Crystal & Space group & System & Functional & Enthalpy of formation [eV/atom] \\
\hline
Ge1 S3 Zn1 & R3c, rhombohedral & - & PBE+D3(BJ) & -0.40 \\
Hf4TiSnS12 & P-1 & sheet, 1 layer & r2SCAN+D3(BJ) & -1.51 \\